r2SCAN+rVV10 run on CsTlThTe3 (space group P21/m) finished: EFG tensor eigenvalue Vzz for Cs = 3.30 ×10²¹ V/m², EFG asymmetry parameter η at the Cs site = 0.82, size of the Cs NMR quadrupolar coupling CQ = 0.273 MHz, Cs NQR frequency ν_NQR (highest line) = 0.054 MHz, EFG tensor eigenvalue Vzz for Tl = 8.68 ×10²¹ V/m², EFG asymmetry parameter η at the Tl site = 0.76
r2SCAN+rVV10 run on NaCePdSe3 (sodium cerium palladium selenide) (space group P21/m) finished: EFG tensor eigenvalue Vzz for Na = 0.34 ×10²¹ V/m², EFG asymmetry parameter η at the Na site = 0.24, size of the Na NMR quadrupolar coupling CQ = 0.845 MHz, Na NQR frequency ν_NQR (highest line) = 0.426 MHz